DFT results

| formula | symmetry | functional | result |
|---|---|---|---|
| lithium cadmium titanium oxide (Li$_2$CdTiO$_4$) | I$\bar{4}$2m | DFT-r2SCAN | ρ 4.16 g/cm³; energy relative to competing phases 59 meV/atom; atomisation energy per atom 4.93 eV/atom |
| Ti$_8$SbSi$_{15}$O$_{47}$F | P1 | r²SCANh | magnetization M 0.00 μ_B/atom |